Computed values

| crystal | space group | system | functional | remark | electron affinity (EA) [eV] |
|---|---|---|---|---|---|
| (110) thiospinel CoRh2S4 surface | Fd-3m, #227 | S termination above Rh, from the bulk band edges | DFT-r2SCAN | - | 4.89 |
| (010) ferroelectric Sn2P2S6 surface | - | a half-occupied layer of S termination above a half-occupied layer of S and SnP, from the bulk band edges | DFT-r2SCAN | - | 3.75 |
| (111) monoclinic BaCaGaF7 surface | P2/c, #13 | 4 F termination above 3 F, from the bulk band edges | DFT-HSE06 | - | 1.35 |
| (010) orthorhombic YCuS2 surface | P212121, #19 | S termination above S, from the bulk band edges | DFT-r2SCAN | - | 4.51 |
| NiPdO3 | R-3 | (0001) surface, ending in Ni over 3 O, from the bulk band edges | r2SCAN+U | - | 4.18 |
| LaNiB3O7 | Cmme | (110) surface, ending in half a plane of BO over O, from the bulk band edges | r2SCAN+U | - | 3.47 |
| Ru2CrGe | Fm-3m | (100) surface, ending in CrGe over 2 Ru, from the bulk band edges | DFT-r2SCAN | - | 2.97 |
| (010) orthorhombic Y2Si2O7 surface | Pnma, #62 | Y termination above 2 O, from the bulk band edges | DFT-HSE06 | - | -1.75 |
| (101) tetragonal Nd4Ni3O8 surface | I4/mmm, #139 | NiO termination above NiO and O, from the bulk band edges | r2SCAN+U | 4f levels left out | 3.60 |
| (010) alpha-Gd2NCl3 surface | - | 0.5 Cl (out of NCl) termination above Gd, Cl, NCl0.5 (out of NCl) and Cl, from the bulk band edges | DFT-HSE06 | - | 2.07 |
| (0001) trigonal Ba3MnNb2O9 surface | P-3m1, #164 | a half-occupied layer of Mn termination above Ba, from the bulk band edges | r2SCAN+U | - | 1.08 |
| NbMoO4 | Cmmm | (111) surface, ending in 2 O over NbMo, from the bulk band edges | r2SCAN+U | - | 4.40 |
| chalcopyrite MgSnAs2 | I-42d | (110) surface, ending in MgSnAs2 over MgSnAs2, from the bulk band edges | DFT-HSE06 | - | 4.19 |
| (111) monoclinic NiS6F2 surface | C2/m, #12 | S termination above S, S (out of SF), S (out of SF) and S, from the bulk band edges | DFT-HSE06 | - | 3.20 |
| Y3Mn2Sb3O14 | R-3m | (10-14) surface, ending in half a plane of O over 2 O and YMn2Sb, from the bulk band edges | DFT-HSE06 | - | 3.04 |
| HfTi2Pd4Sb4 | I-42m | (101) surface, ending in half a plane of Sb over Pd, from the bulk band edges | DFT-r2SCAN | - | 3.92 |